DFT results

compound; symmetry; functional; remark; formation energy [eV per atom]
Ba3SiGe2O9; R-3m, No. 166; LDA; -; -2.9
SnCr12Si3; Fm-3, No. 202; MACE-MPA-0 (machine-learned potential); -; -0.2
WZrMn2O8; Cmmm, No. 65; GAM; "not the ground state; doubtful: it includes the strain energy of another functional's geometry"; -1.9
Ta4Hf4TeSe3; I4mm, No. 107; r²SCAN-L; doubtful: it includes the strain energy of another functional's geometry; -0.7
Mg2Sn3Se2Te3; Immm, No. 71; HSE06; -; -0.6
Be2Ge2PSbAs2; C2; LDA; -; -0.1
ZrCu4S4; I-42m, No. 121; PBEsol; -; -0.6
TlYGeBr6; P312, No. 149; r²SCAN+SOC; doubtful: it includes the strain energy of another functional's geometry; -1.5
CuSiO3; Pmma; SOGGA; "not the ground state; doubtful: it includes the strain energy of another functional's geometry"; -1.8
Sc2Cu2In; P4/mbm; LDA; doubtful: it includes the strain energy of another functional's geometry; -0.4
Ga2NiBa; Cmcm, No. 63; r²SCAN+rVV10; doubtful: it includes the strain energy of another functional's geometry; -0.5
Rb2LiRhBr6; P-3m1; TM; doubtful: it includes the strain energy of another functional's geometry; -1.4